Simulation summary

Calculations on ScInSn (space group Cmcm) with DFT-r2SCAN yield a density of 6.45 g/cm³, an energy above competing phases of 98 meV/atom, a cohesive energy of 3.62 eV/atom and a states at Fermi level of 0.46 per eV per atom.
Calculations on kesterite Ag2ZnGeS4 with r2SCAN+rVV10 yield a lattice thermal conductivity in its best direction at 300 K by the Boltzmann equation in r2SCAN of 0.72 W/(m K).
With DFT-r2SCAN, we obtain for Hg2ZnSe3 (space group Imm2) a volume of 27.0 Å³/atom.
Calculations on ilmenite AgSbO$_3$ with the study of doping limits (r2SCAN, against HSE06's band edges) yield a p-type doping limit above the valence-band top of 0.76 eV and a n-type doping limit below the conduction-band bottom of -0.42 eV.